Task: estimate the harmonic transition-state theory on RPBE//rev-vdW-DF2 result for CH3CH2I(ads) → CH2CH2I(ads) + H(ads) on the Ni(111) surface (remark: further bonds break past the saddle).
Answer: log10 of the forward rate constant in s⁻¹ (200 °C) 1.1, log10 of the forward rate constant in s⁻¹ (300 °C) 3.1, log10 of the forward rate constant in s⁻¹ (400 °C) 4.6, log10 of the backward rate constant in s⁻¹ (300 °C, per site at unit coverages) 10.0 and log10 of the reaction probability per collision from the gas (300 °C) -12.0

Q: What does ωB97M-V//ωB97X-D3(BJ) give for the gas-phase dissociative electron attachment e⁻ + Al(OH)2 → Al(OH) + OH⁻ (remark: not checked against measurements)?
A: The thermochemical threshold energy at 0 K is 1.46 eV.